Computed values

Calculations on SrYAl4 (space group F-43m, cubic) ((110) plane strained biaxially by +1%, remaining dimensions unchanged) with PET-OMAD-S (machine-learned potential) yield an energy relative to the unstrained cell of 1.895 meV/atom and a mean in-plane stress, positive in tension of 1.433 GPa.

Calculations on Ag2HgSnS4 (space group I-42m, tetragonal) (ε_[001] = -1%, uniaxial) with r2SCAN+SOC yield an energy relative to the unstrained cell of 0.205 meV/atom and a uniaxial stress, positive in tension of -0.264 GPa.

Calculations on Ga2Sb (space group P6_3/mmc, hexagonal) (ε_[0001] = +1.2%, uniaxial) with DFT-r2SCAN (remark: doubtful) yield an energy relative to the unstrained cell of 0.591 meV/atom.

Calculations on chalcopyrite CuBSe2 (space group I-42d) (-4.5% uniaxial strain along [001]) with DFT-PBEsol yield an energy relative to the unstrained cell of 8.680 meV/atom and a uniaxial stress, positive in tension of -3.468 GPa.

Calculations on LaYO4 (space group P1) (+4.5% biaxial strain in the (010) plane) with DFT-PBEsol yield an energy relative to the unstrained cell of 28.89 meV/atom and a mean in-plane stress, positive in tension of 6.556 GPa.

With MACE-MPA-0+D3(BJ) (machine-learned potential), we obtain for ScHfTaO6 (space group P4_2nm, tetragonal) (ε_[100] = +3%, uniaxial) an energy relative to the unstrained cell of 4.379 meV/atom and a uniaxial stress, positive in tension of 4.005 GPa.

Calculations on Cs2ZnF5 (space group P4/mmm) (+2% biaxial strain in the (001) plane) with DFT-HSE06 yield an energy relative to the unstrained cell of 1.873 meV/atom and a mean in-plane stress, positive in tension of 0.608 GPa.

With MACE-MPA-0 (machine-learned potential), we obtain for CdHgSeTe (space group Pm, monoclinic) (ε_[001] = +0.8%, uniaxial) an energy relative to the unstrained cell of 0.247 meV/atom and a uniaxial stress, positive in tension of 0.293 GPa.